Calculated properties

We ran r²SCAN+rVV10 on Sr8AsN4 (F-43m) and found that its magnetization M is 0.0 μ_B/atom. We ran r2SCAN on SrYAg (I4mm) and found that its magnetization M is 0.0 μ_B/atom. We ran r²SCAN+rVV10 on Ba2MgPd (R3m) and found that its magnetization M is 0.0 μ_B/atom. We ran r2SCAN on Ca₈N₃P₂ (C2/m, No. 12) and found that its magnetization M is 0.0 μ_B/atom. When CdCe₂O₂Se₂ (P4₂/nmc, No. 137) is calculated with r2SCAN, the magnetization M is 0.3 μ_B/atom. When Ge₂SbSr₅ (I4/mcm, No. 140) is calculated with r2SCAN, the magnetization M is 0.0 μ_B/atom. We ran r²SCAN+rVV10 on CaFeSi (Cmme, No. 67) and found that its magnetization M is 0.0 μ_B/atom. When Ba3AgU2S9 (P3m1) is calculated with r²SCAN+rVV10, the magnetization M is 0.0 μ_B/atom. When Ca6MgRh2 (Immm) is calculated with r2SCAN, the magnetization M is 0.0 μ_B/atom. We ran r²SCAN+rVV10 on CuPdS₄ (P-1, No. 2) and found that its magnetization M is 0.0 μ_B/atom. We ran BEEF-vdW on NiSbTi (F-43m, No. 216) and found that its magnetization M is 0.0 μ_B/atom. When Ca₂NbO₄ (Pbam, No. 55) is calculated with r2SCAN, the magnetization M is 0.0 μ_B/atom. We ran r2SCAN on CaSr₂ (P-3m1, No. 164) and found that its magnetization M is 0.0 μ_B/atom. We ran r2SCAN on B₂₅Mg₂ (P-4n2, No. 118) and found that its magnetization M is 0.0 μ_B/atom. When InO₁₂Pu₃Tl₂ (C2, No. 5) is calculated with r2SCAN, the magnetization M is 0.2 μ_B/atom. When Cs₁₂O₇Pa (R-3, No. 148) is calculated with r²SCAN+rVV10, the magnetization M is 0.0 μ_B/atom.